Formula & Space group & System & Theory & Remark & Formation energy [eV per atom] & experiment \\
\hline
GaBi3Al4O12 & R3 & - & PBEsol & - & -2.2 & - \\
ordered In0.5Ga0.25Al0.25N & P3m1 & - & PBE & doubtful: it includes the strain energy of another functional's geometry & -0.3 & - \\
LiNbO3 & C2/m & - & PBE & - & -2.6 & LiNbO3 (R3c): formation enthalpy = -1338 kJ/mol, or -2.774 eV/atom \\
tetragonal WO3 & P4/ncc & - & LAK & doubtful: it includes the strain energy of another functional's geometry & -2.4 & WO3 (monoclinic, P21/c): formation enthalpy = -842.7 kJ/mol (298 K) \\
Y2ZrO5 & C2/c & - & MACE-MPA-0+D3(BJ) (machine-learned potential) & - & -3.7 & - \\
LiCdN & P21/c & - & PBEsol & - & 0.0 & - \\
Hf3Si2 & P63/mmc & - & PET-OMAD-S (machine-learned potential) & - & -0.2 & - \\
Pb3ZrTi2O9 & Cm & - & r2SCAN & doubtful: it includes the strain energy of another functional's geometry & -2.6 & - \\
Fe2PI & R-3m & - & PBE & - & 0.0 & - \\
zinc chloride & - & atomically thin sheet & PBE & - & -1.2 & - \\
ordered WS1.25Se0.75 & Pm & Pm site ordering, fraction of unlike pairs = 18% & PBE+D3(BJ) & - & -0.8 & - \\
SnSO5 & Pnma & - & r2SCAN & - & -1.4 & - \\
ZrTi2Nb2N5 & R3m & - & PBEsol & doubtful: it includes the strain energy of another functional's geometry & -1.6 & - \\
ZrTa2Ni3Si6 & Immm & - & PBE & - & -0.6 & - \\
BaPbNb2O6 & P4mm & - & MACE-MPA-0 (machine-learned potential) & - & -2.5 & - \\
La3Ge7 & Cmmm & - & PET-MAD-S 1.6 (machine-learned potential) & - & -0.6 & - \\
cubic perovskite PZO & - & starting symmetry: Pmmm & PBEsol & doubtful: it includes the strain energy of another functional's geometry & -2.5 & - \\
ReSTe & P-6m2 & - & PBE+D3(BJ) & - & -0.1 & - \\
PbGeSi14 & P-4m2 & - & PBEsol & - & 0.1 & - \\
copper gallium oxide & P4mm & - & rev-vdW-DF2 & - & -0.9 & - \\
HfTaB2 & P4/mmm & - & TPSS & - & -0.6 & - \\
TiTaCu2 & Pmmm & - & PBEsol & - & 0.0 & - \\
HfZrTi2O8 & Cm & - & r2SCAN & doubtful: it includes the strain energy of another functional's geometry & -3.6 & - \\
BaCa2F6 & P-3m1 & P3m1 site ordering, fraction of unlike pairs = 33% & PET-MAD-S 1.6+D3(BJ) (machine-learned potential) & - & -4.2 & - \\
NbMoS2Se2 & P-6m2 & - & PBE+D3(BJ) & - & -0.9 & - \\
ordered Hf0.5Zr0.5Ge0.5Si0.5S4 & I-4 & - & PBE & - & -0.8 & - \\
Pt4AgLiIn2 & P4/mmm & - & PET-OMat-S (machine-learned potential) & - & -0.5 & - \\
ZrVN2 & R-3m & - & r2SCAN & - & -1.5 & - \\
ordered AlP0.25As0.75 & Pmm2 & - & LDA & - & -0.5 & - \\
ordered Cs0.5Na0.5TaO3 & P4/mmm & - & PBEsol & - & -2.6 & - \\
CaVPt & Pbcm & - & PBE & - & -0.4 & - \\
Mn3Ni20As6 & Fm-3m & - & PBE & - & -0.1 & - \\